First-principles data

Q: What does GAM give for tetragonal ZrPt$_5$Zn$_4$ in P4/mmm, tetragonal?
A: The density of states within about 0.4 eV of the Fermi level is 0.358 states/eV per atom.

Q: What does r2SCAN give for tetragonal Ta$_4$NiAl in P4/mcc, tetragonal?
A: The density of states within about 0.4 eV of the Fermi level is 0.689 states/eV per atom.

Task: estimate the PBEsol result for cadmium on the silver site ($\mathrm{Cd_{Ag}}$) (site 1 of 2) in monoclinic CaAg$_6$In$_6$ in C2/m, monoclinic (site fraction 1/12).
Answer: density of states within about 0.4 eV of the Fermi level 0.327 states/eV per atom

Task: estimate the HSEsol result for zinc on the platinum site ($\mathrm{Zn_{Pt}}$) in rhombohedral Hf$_2$V$_3$Pt in R$\bar{3}$m, rhombohedral (site fraction 1/4).
Answer: density of states within about 0.4 eV of the Fermi level 0.600 states/eV per atom

Task: estimate the r²SCAN+D3(BJ) result for arsenic on the sulfur site ($\mathrm{As_{S}}$) (site 1 of 5) in trigonal ZrSn$_3$S$_5$Te$_3$ in P3m1, trigonal (site fraction 1/15).
Answer: density of states within about 0.4 eV of the Fermi level 0.236 states/eV per atom

Task: estimate the LDA result for bromine on the sulfur site ($\mathrm{Br_{S}}$) in 2H-NbS$_2$ (25% Br doping).
Answer: density of states within about 0.4 eV of the Fermi level 0.445 states/eV per atom

Q: What does PBEsol give for cobalt on the vanadium site ($\mathrm{Co_{V}}$) (12-fold site) in tetragonal V$_3$B$_2$ in P4/mbm, tetragonal (site fraction 1/18)?
A: The density of states within about 0.4 eV of the Fermi level is 0.448 states/eV per atom, the spin polarisation near the Fermi level is -0.69 %, the net spin moment of the cell is 1.53 μB and the largest spin moment on one atom is 0.959 μB.

Q: What does r2SCAN give for a neutral zinc-on-lanthanum antisite defect ($\mathrm{Zn_{La}}$) in tetragonal La$_2$Pt$_4$Zn$_3$Al in P$\bar{4}$m2, tetragonal (calculated in a cell of 30 atoms)?
A: The density of states within about 0.4 eV of the Fermi level is 0.500 states/eV per atom.

Q: What does r2SCAN give for K4W2OCl10 in Fmmm?
A: The density of states within about 0.4 eV of the Fermi level is 0.619 states/eV per atom.

Q: What does HSE06 give for tetragonal BaSr$_2$Ca$_3$ in P4/mmm, tetragonal?
A: The density of states within about 0.4 eV of the Fermi level is 1.220 states/eV per atom.

Q: What does TM give for tantalum on the niobium site ($\mathrm{Ta_{Nb}}$) in orthorhombic NbTe$_5$ in Cmcm, orthorhombic (site fraction 1/6) (remark: doubtful: the cells may differ in a second way, such as a distortion that only some of them made, so their differences needn't come from the stated change)?
A: The density of states within about 0.4 eV of the Fermi level is 0.423 states/eV per atom.

Task: estimate the SOGGA result for In substituting for Ga (site 2 of 3) in La2Rh3CuGa4 in P-4m2 (1 in 16).
Answer: density of states within about 0.4 eV of the Fermi level 0.682 states/eV per atom

Q: What does LDA give for orthorhombic HfFeB$_4$ in Cmmm, orthorhombic?
A: The density of states within about 0.4 eV of the Fermi level is 0.352 states/eV per atom.

Q: What does PBEsol give for cubic TiFeIrGa in F$\bar{4}$3m, cubic?
A: The density of states within about 0.4 eV of the Fermi level is 0.333 states/eV per atom.

Q: What does PBEsol give for Eu2PI in R-3m (remark: doubtful: the average over energy may be far from the value at the Fermi level itself, and can even change the other way)?
A: The density of states within about 0.4 eV of the Fermi level is 3.416 states/eV per atom.

Task: estimate the HSE06 result for hexagonal Zr$_5$Ge$_4$ in P6$_3$/mcm, hexagonal.
Answer: density of states within about 0.4 eV of the Fermi level 0.388 states/eV per atom

Task: estimate the r2SCAN result for MnPtPdNi5 in P4/mmm.
Answer: density of states within about 0.4 eV of the Fermi level 0.939 states/eV per atom, spin polarisation near the Fermi level -54.39 % and largest spin moment on one atom 3.726 μB

Q: What does mTASK give for a neutral vacancy on the gallium sublattice ($\mathrm{V_{Ga}}$) in trigonal CaAu$_6$Ga$_2$ in P$\bar{3}$1m, trigonal (calculated in a cell of 27 atoms)?
A: The density of states within about 0.4 eV of the Fermi level is 0.313 states/eV per atom.

Task: estimate the r²SCAN+D3(BJ) result for orthorhombic CaCu$_2$O$_3$ in Pmmn, orthorhombic.
Answer: density of states within about 0.4 eV of the Fermi level 0.273 states/eV per atom

Task: estimate the r2SCAN result for a neutral vacancy on the tin sublattice ($\mathrm{V_{Sn}}$) in tetragonal Cu$_3$Sn in I4/mmm, tetragonal (calculated in a cell of 32 atoms) (remark: doubtful).
Answer: density of states within about 0.4 eV of the Fermi level 0.230 states/eV per atom

Task: estimate the PBEsol result for strontium on the tungsten site ($\mathrm{Sr_{W}}$) in monoclinic WP$_2$ (site fraction 1/12).
Answer: density of states within about 0.4 eV of the Fermi level 0.334 states/eV per atom

Q: What does HISS give for monoclinic Ir$_4$CuAuZn$_6$ in C2/m, monoclinic?
A: The density of states within about 0.4 eV of the Fermi level is 0.152 states/eV per atom and the highest zone-centre vibration of the computed cell is 254.9 cm⁻¹.

Task: estimate the r²SCAN-L result for a neutral vacancy on the rhodium sublattice ($\mathrm{v_{Rh}}$) in hexagonal V$_2$RhC in P6$_3$/mmc, hexagonal (calculated in a cell of 32 atoms).
Answer: density of states within about 0.4 eV of the Fermi level 0.794 states/eV per atom

Task: estimate the rVV10 result for a neutral vacancy on the selenium sublattice ($\mathrm{v_{Se}}$) (site 2 of 4) in orthorhombic Mo$_3$VSe$_8$ in Pmm2, orthorhombic (calculated in a cell of 24 atoms).
Answer: density of states within about 0.4 eV of the Fermi level 0.351 states/eV per atom, spin polarisation near the Fermi level -5.56 %, net spin moment of the cell 1.141 μB and largest spin moment on one atom 0.716 μB